First-principles data

## Fe11O12 [P-1]
r2SCAN+U+rVV10 results
formation energy: -1.48 eV/atom

## CaNi3ZnAl [P-62m]
r²SCAN results
incompressibility: 115 GPa

## Ba3Mo2O9 [R-3c]
r2SCAN+U results
volume per atom: 14.8 Å³/atom

## In8As7N [F-43m]
r2SCAN+rVV10 results
incompressibility: 64 GPa

## CdZn4Se4S [Imm2]
HSE06 results
computed lowest direct bandgap: 2.24 eV
ρ_calc: 5.08 g cm⁻³
energy relative to competing phases: 13 meV atom⁻¹

## La2Sn2O7 [P-1]
HSE06 results
computed lowest direct bandgap: 3.92 eV
measured: La2Sn2O7 (pyrochlore, Fd-3m): band gap = 4.5 eV

## Cu20TaO12(AsO4)7 [P1]
r2SCAN+U results
incompressibility: 90 GPa

## V7Pt [Im-3m]
r²SCAN results
formation energy: -0.25 eV/atom